Calculated properties

According to LDA, cubic CoPSe (space group P2<sub>1</sub>3) (remark: doubtful: it includes the strain energy of another functional's geometry) has a formation energy per atom of -0.51 eV atom⁻¹.
According to MACE-MPA-0 (machine-learned potential), tetragonal HfZrAg (space group P4/nmm) has a formation energy per atom of -0.04 eV atom⁻¹.
At the LDA level, tetragonal ordered BaHf<sub>0.5</sub>Zr<sub>0.5</sub>N<sub>2</sub> (space group I-4) (remark: doubtful: it includes the strain energy of another functional's geometry) shows a formation energy per atom of -1.54 eV atom⁻¹.
According to BEEF-vdW, hexagonal ScPtZn (space group P-62m) has a formation energy per atom of -0.87 eV atom⁻¹.